First-principles data

| compound | symmetry | case | experiment | functional | remark | result |
|---|---|---|---|---|---|---|
| a free-standing (011) film of 8 cation layers cut from polar orthorhombic (Pca21) HfO2 | - | polar axis c, with 1 × (Cl⁻ added on the positive face and H⁺ added on the negative face) per 37 Å² cell | - | HSE06 on r²SCAN+rVV10 geometries | not checked against measurements | surface energy (mean of both faces, relative to the crystal and free HCl at 0 K) 1.04 J/m2; energy relative to the bulk monoclinic (P21/c) phase and free HCl at 0 K 374.4 meV per cation; energy of the crystal that it was cut from relative to the bulk monoclinic (P21/c) phase 72.4 meV per cation |
| free-standing (101) slab of polar orthorhombic (Pca21) ZrO2 with 8 cation layers | - | polar direction c, strained +1.5% along both in-plane directions, compensating ions added per 38 Å² cell: 1 OH⁻ on the positive side, 1 H⁺ on the negative side | - | r²SCAN on r²SCAN+rVV10 geometries | not checked against measurements | surface energy (mean of both faces, relative to the equally strained crystal and free H2O at 0 K) 1.22 J/m2; energy relative to the bulk monoclinic (P21/c) phase without strain and free H2O at 0 K 424.0 meV per cation; energy of the equally strained crystal that it was cut from relative to the bulk monoclinic (P21/c) phase without strain 61.4 meV per cation; energy change from the bare film (per pair of charges put on the faces, taking up H2O, negative if favorable) -2.978 eV |
| 4-cation-layer rutile (P42/mnm) TiO2(110) slab in vacuum | - | 2×1 slab, coverage of 4 H2O per 38 Å² on each face | - | r²SCAN on r²SCAN+rVV10 geometries | the same calculation in r2SCAN+rVV10 missed its lab check | surface energy (mean of both faces, relative to the crystal and free H2O at 0 K) -0.70 J/m2; energy change from the bare film (per H2O taken up, negative if favorable) -0.777 eV |
| free-standing (100) slab of polar orthorhombic (Pca21) Hf0.5Zr0.5O2 with 6 cation layers | - | [001] polar axis, layer-by-layer Hf/Zr ordering, adsorbate-free (1×2) cell | - | one-shot HSE06 on r²SCAN+rVV10 orbitals and geometries | not checked against measurements | surface energy (mean of both faces) 1.45 J/m2; energy relative to the bulk monoclinic (P21/c) phase 451.2 meV per cation; energy of the crystal that it was cut from relative to the bulk monoclinic (P21/c) phase 66.1 meV per cation |
| 6-cation-layer rutile (P42/mnm) SnO2(101) slab in vacuum | - | HF coverage of 3 per 27 Å² on each side | - | LDA on r²SCAN+rVV10 geometries | not checked against measurements | surface energy (mean of both faces, relative to the crystal and free HF at 0 K) -1.35 J/m2; energy relative to the bulk rutile (P42/mnm) phase and free HF at 0 K -382.0 meV per cation; energy change from the bare film (per HF taken up, negative if favorable) -1.782 eV |
| a free-standing (110) film of 10 cation layers cut from rock salt (Fm-3m) MgO | - | 2×2 cell, with 2 HCl taken up on each face per 50 Å² cell | - | r²SCAN on r²SCAN+rVV10 geometries | not checked against measurements | surface energy (mean of both faces, relative to the crystal and free HCl at 0 K) 0.57 J/m2; energy relative to the bulk rock salt (Fm-3m) phase and free HCl at 0 K 88.6 meV per cation; energy change from the bare film (per HCl taken up, negative if favorable) -3.011 eV |
| freestanding 6-cation-layer (001) slab cleaved from bulk C2/m β-Ga2O3 | - | indexed using lattice constants 12.2 × 3.0 × 5.8 Å, uncoated, variable-cell relaxation in plane, as-cut area basis | - | one-shot HSE06 on r²SCAN+rVV10 orbitals and geometries | not checked against measurements | surface energy (mean of both faces) 1.43 J/m2; energy relative to the bulk β (C2/m) phase 277.7 meV per cation |
| MoSi2 | I4/mmm | (110) surface, axes: 3.2 × 3.2 × 7.9 Å | - | r²SCAN+rVV10//rev-vdW-DF2 | not checked against measurements | surface energy 2.57 J/m2 |
| nickel monosilicide (NiSi) | Pnma | (100) slab, outer planes as cut: Si/Si/Ni/Ni at depths of 0.0/0.7/1.6/1.7 Å, axes: 5.2 × 3.4 × 5.6 Å | - | RPBE//rev-vdW-DF2 | not checked against measurements | surface energy (at mid-range chemical potentials) 1.97 J/m2 |
| PdAl | P213 | (110) surface, outer planes as cut: Al/Al/AlPd/Pd at depths of 0.0/0.4/1.1/1.8 Å | - | r²SCAN+rVV10//rev-vdW-DF2 | not checked against measurements | surface energy (at mid-range chemical potentials) 2.05 J/m2 |
| cobalt monosilicide (CoSi) | P213 | (201) slab, outer planes as cut: Co/Co/Co/Co at depths of 0.0/0.2/0.6/0.7 Å | - | rev-vdW-DF2 | not checked against measurements | surface energy (at mid-range chemical potentials) 3.30 J/m2; surface energy (Si-poor limit) 2.98 J/m2; surface energy (Si-rich limit) 3.61 J/m2 |
| cobalt disilicide (CoSi2) | - | (110) slab, structure: fluorite (C1), reconstruction: none, vicinal to: (111), terrace termination: full Si-Co-Si layer, edge termination: second lowest in PBEsol energy at mid-range μ, least coordinated atom: Si (CN 3), Si surplus over bulk and terraces: 1 per period | - | RPBE on rescaled PBEsol geometries | not checked against measurements | surface energy (chemical potentials midway between the pure elements' limits) 2.13 J/m2 |
| a free-standing (0001) film of 2 cation layers cut from wurtzite (P63mc) ZnO | - | 2×2 cell, with 2 × (F⁻ added on the positive face and H⁺ added on the negative face) per 36 Å² cell | - | LDA on r²SCAN+rVV10 geometries | not checked against measurements | surface energy (mean of both faces, relative to the crystal and free HF at 0 K) 0.34 J/m2; energy relative to the bulk wurtzite (P63mc) phase and free HF at 0 K 191.5 meV per cation |
| free-standing (100) film of 5 cation layers cut from body-centred tetragonal (P42/mnm) AlN | - | indices defined for lattice constants 5.3, 5.3, 3.1 Å, nothing adsorbed | - | LDA on r²SCAN+rVV10 geometries | not checked against measurements | surface energy (mean of both faces) 1.78 J/m2; energy relative to the bulk wurtzite (P63mc) phase 443.9 meV per cation; energy of the crystal that it was cut from relative to the bulk wurtzite (P63mc) phase 81.2 meV per cation; magnitude of the difference between its faces' vacuum levels 0.00 eV |
| titanium monosilicide (TiSi) | Pnma | (110) slab, outer planes as cut: Ti/Ti/Si/Si at depths of 0.0/0.5/0.9/1.2 Å, axes: 6.5 × 3.6 × 5.0 Å | - | optB88-vdW//rev-vdW-DF2 | not checked against measurements | surface energy (at mid-range chemical potentials) 2.43 J/m2 |
| zirconium disilicide (ZrSi2) | Cmcm | (110) slab, outer planes as cut: Zr/Si/Si/Si at depths of 0.0/0.5/1.2/1.6 Å, axes: 3.7 × 14.8 × 3.7 Å | - | optB88-vdW//rev-vdW-DF2 | not checked against measurements | surface energy 1.89 J/m2 |
| palladium silicide (Pd2Si) | P-62m | (20-21) slab, outer planes as cut: Si/Pd/Pd/Pd at depths of 0.0/0.1/0.7/1.4 Å | - | optB88-vdW//rev-vdW-DF2 | not checked against measurements; the surface reconstructs far from this termination | surface energy (at mid-range chemical potentials) 1.65 J/m2 |
| freestanding (001)-oriented film of GeO2 in the α-PbO2 structure (Pbcn, 10 cation layers thick) | - | indices defined for lattice constants 4.3, 5.3, 4.8 Å, nothing adsorbed | - | one-shot HSE06 on r²SCAN+rVV10 orbitals and geometries | not checked against measurements | surface energy (mean of both faces) 1.31 J/m2; energy relative to the bulk rutile (P42/mnm) phase 302.3 meV per cation; energy of the crystal that it was cut from relative to the bulk rutile (P42/mnm) phase 115 meV per cation |
| Mo | Im-3m | (833) surface, unreconstructed, vicinal to (211) | Mo (Im-3m): mean surface energy = 1.96 J/m² (solid at melting point) | LDA on rescaled PBEsol geometries | not checked against measurements | surface energy 3.53 J/m2 |
| vanadium trialuminide (VAl3) | I4/mmm | (112) slab, axes: 3.8 × 3.8 × 8.3 Å | - | rev-vdW-DF2 | not checked against measurements | surface energy 1.71 J/m2 |
| freestanding GaN thin film with (11-20) orientation and 10 cation layers derived from the wurtzite structure (P63mc) | - | HCl coverage of 1 per 29 Å² on each side | - | r²SCAN on r²SCAN+rVV10 geometries | not checked against measurements | surface energy (mean of both faces, relative to the crystal and free HCl at 0 K) 0.49 J/m2; energy relative to the bulk wurtzite (P63mc) phase and free HCl at 0 K 86.8 meV per cation; energy change from the bare film (per HCl taken up, negative if favorable) -2.639 eV |